DFT results

Q: What does r2SCAN+rVV10 with HSE06 band edges give for a V_Hf center in HfSnS3 [Pnma] (in the growth that favours it most) (remark: further charges may be stable)?
A: The E_form (E_F at midgap) is 2.43 eV.

Q: What does r2SCAN with HSE06 band edges give for a F_Se center in Ag2B2SeS3 [C2]?
A: The zero-phonon line for hole capture in charge state 0 is 1.46 eV, the reorganisation energy λ for hole capture by a centre of charge 0 is 0.52 eV, the avg. phonon energy (h⁺ capture at q = 0) is 32 meV, the ΔE_b (classical, nonradiative hole capture, q = 0) is 0.41 eV, the E_em (radiative h⁺ capture, initial charge 0) is 0.93 eV and the emission FWHM at 300 K for hole capture in charge state 0 is 0.41 eV.